Computed values

r2SCAN predicts that a-Zr7Cu3 (remark: a learned potential made the glass; this method failed its lab check) has a sum of electronic and vibrational thermal conductivities at 300 K of 5.23 W/mK, an electronic part of the thermal conductivity (κ_el) at 300 K of 4.62 W/mK and a vibrational thermal conductivity κ_vib (300 K) of 0.61 W/mK.
r²SCAN+rVV10 gives non-crystalline SiC:H (46 at.% Si, 47 at.% C and 7 at.% H, mass density 2.418 g cm⁻³) (remark: a learned potential made the glass; the glass is under strong stress; this method failed its lab check; its conductivities tend to be low) a κ_AF(300 K) of 1.11 W/mK and a thermal diffusivity a (T = 300 K) of 0.581 mm²/s.
a learned potential predicts that non-crystalline Si19.3Sr15.8Ti3.5O61.4 has a mass density of 3.427 g cm⁻³, a number density (ρ_N) of 67.048 atoms/nm³ and an average cation coordination number of 5.344.
r2SCAN gives amorphous iron-molybdenum-boron-phosphorus (71 at.% Fe, 6 at.% Mo, 5 at.% B and 18 at.% P) (remark: a learned potential made the glass; this method failed its lab check) a vibrational thermal conductivity κ_vib (300 K) of 0.83 W/mK.
r²SCAN+rVV10 predicts that non-crystalline Si22.4Ge5.2B3.8La3.1O65.5 (remark: a learned potential made the glass) has an average Born dynamical charge of boron of 2.23 e, an average Born dynamical charge of germanium of 3.24 e, an average Born dynamical charge of lanthanum of 3.71 e, an average Born dynamical charge of oxygen of -1.68 e and an average Born dynamical charge of silicon of 3.27 e.
r2SCAN gives amorphous cobalt-zirconium (83 at.% Co and 17 at.% Zr) (remark: a learned potential made the glass; this method failed its lab check) a vibrational thermal conductivity κ_vib (300 K) of 0.82 W/mK.
r2SCAN predicts that Ta replacing Hf (TaHf) in non-crystalline Al2HfO5 (mean over sites, Fermi level at the valence band's top, against bcc Ta and hcp Hf) (remark: the same calculation in HSE06 failed its lab check; a learned potential made the glass) has a defect formation energy (q = +1) of -0.26 eV, a defect formation energy (q = 0) of 3.24 eV and a defect formation energy (q = -1) of 7.27 eV.
r²SCAN with HSE06's shift gives non-crystalline Zr25.8Al13.9O36.2N24.1 (remark: a learned potential made the glass) a theoretical Tauc gap of 3.549 eV and a RI at 633 nm of 2.327.
r²SCAN+rVV10 predicts that non-crystalline Al11.4Ti8.8B8.4Si8.1O63.4 (remark: a learned potential made the glass) has a mass density of 2.708 g cm⁻³, a Young's modulus E of 76.998 GPa, an average cation coordination number of 4.100, an average nearest-neighbor bond length of 1.704 Å and a per-atom formation energy of -2.994 eV/atom.
r²SCAN+rVV10 gives non-crystalline germanium-selenium (11 at.% Ge and 89 at.% Se) (remark: a learned potential made the glass; this method failed its lab check; its conductivities tend to be low) a κ_AF(300 K) of 0.129 W/mK and a thermal diffusivity a (T = 300 K) of 0.101 mm²/s.
r²SCAN+rVV10 gives non-crystalline Hf22.7Ti10.7O66.7 (remark: a learned potential made the glass) a mass density of 7.771 g cm⁻³, a Young's modulus E of 140.418 GPa, an average cation coordination number of 6.182, an average nearest-neighbor bond length of 2.061 Å and a per-atom formation energy of -3.593 eV/atom.
r2SCAN gives Ge on Si's site in amorphous HfSiO4 (mean over sites) (remark: the same calculation in HSE06 failed its lab check; a learned potential made the glass) a trap level E_t − E_v (1+/0) of 0.07 eV, a trap level E_t − E_v (0/1-) of 4.12 eV, a trap level E_t − E_v (1-/2-) of 2.54 eV and a trap level E_t − E_v (0/2-) of 3.33 eV.
r²SCAN+rVV10 predicts that non-crystalline Zr24.9Hf4.6Ta3.3O67.2 (remark: a learned potential made the glass; this method failed its lab check; its conductivities tend to be low) has a vibrational thermal conductivity at 600 K in the Allen–Feldman model of 1.14 W/mK.
r²SCAN+rVV10 predicts that non-crystalline Si19.2Al14.2Ca5O55.4N6.2 (remark: a learned potential made the glass) has a mass density of 2.785 g cm⁻³, a Young's modulus E of 107.766 GPa, an average cation coordination number of 4.461, an average nearest-neighbor bond length of 1.856 Å and a per-atom formation energy of -2.905 eV/atom.
r²SCAN+rVV10 gives glassy TiO2-ZrO2 (molar ratio 84:16) (remark: a learned potential made the glass) an average Born dynamical charge of oxygen of -2.68 e, an average Born dynamical charge of titanium of 5.30 e and an average Born dynamical charge of zirconium of 5.62 e.
r²SCAN with HSE06's shift gives non-crystalline Al13.4Y8.8B8.1Si8.1O61.6 (remark: a learned potential made the glass) a theoretical Tauc gap of 6.416 eV and a RI at 633 nm of 1.689.
r²SCAN+rVV10 predicts that non-crystalline Si25.7Zr5.1Al3O66.2 (remark: a learned potential made the glass; the cells have voids) has a c_v (harmonic, 500 K) of 0.858 J/(g K) and a c_v (harmonic, 600 K) of 0.911 J/(g K).
r²SCAN+rVV10 gives amorphous Si91Mg9 oxynitride with 60% N (remark: a learned potential made the glass) a mass density of 2.835 g cm⁻³, a Young's modulus E of 177.769 GPa, an average cation coordination number of 4.078, an average nearest-neighbor bond length of 1.747 Å and a per-atom formation energy of -1.726 eV/atom.
r²SCAN+rVV10 predicts that non-crystalline silver-germanium-selenium-sulfur (5 at.% Ag, 17 at.% Ge, 50 at.% Se and 28 at.% S) (remark: a learned potential made the glass; this method failed its lab check; its conductivities tend to be low) has a vibrational thermal conductivity at 600 K in the Allen–Feldman model of 0.146 W/mK.
r²SCAN+rVV10 gives non-crystalline La23.9Ti13.4O62.7 (remark: a learned potential made the glass) a c_v (harmonic, 500 K) of 0.459 J/(g K) and a c_v (harmonic, 600 K) of 0.471 J/(g K).
r²SCAN+rVV10 predicts that non-crystalline Sn27Al7.6O65.4 (remark: a learned potential made the glass; this method failed its lab check; its conductivities tend to be low) has a vibrational thermal conductivity at 600 K in the Allen–Feldman model of 0.959 W/mK.
r²SCAN+rVV10 predicts that amorphous Ti56Ta37Lu7 oxide (remark: a learned potential made the glass; this method failed its lab check; its conductivities tend to be low) has a vibrational thermal conductivity at 600 K in the Allen–Feldman model of 0.999 W/mK.
r²SCAN+rVV10 gives non-crystalline La31.7Zr6.9O61.4 (remark: a learned potential made the glass) a Cahill-Pohl lower limit to the thermal conductivity at 300 K of 0.74 W/mK, a high-temperature minimum thermal conductivity (Cahill model) of 0.81 W/mK, a speed of sound (longitudinal) of 4.66 km s⁻¹ and a transverse sound velocity of 2.32 km s⁻¹.
r²SCAN+rVV10 predicts that non-crystalline Hf18.4Ta12.8O68.8 (remark: a learned potential made the glass; this method failed its lab check; its conductivities tend to be low) has a vibrational thermal conductivity at 600 K in the Allen–Feldman model of 0.910 W/mK.